Calculations on neutral antisite Cu on the Fe sublattice (Cu(Fe)) in quadruple perovskite Fe4Cu3CdO12 (40-atom cell, chemical potentials of the pure elements) with GAM (remark: doubtful: it includes the strain energy of another functional's geometry) yield a formation energy E_f of 2.63 eV.
Calculations on a (001)-oriented orthorhombic Rh2Ni3 surface (Immm, orthorhombic) (d_slab = 6.4 Å) with HSE06 yield a DOS within ~0.2 eV of EF of 0.358 states/eV per atom, a DOS spin polarization near EF of -40.12 % and a maximum site-projected spin moment of 1.285 μ_B.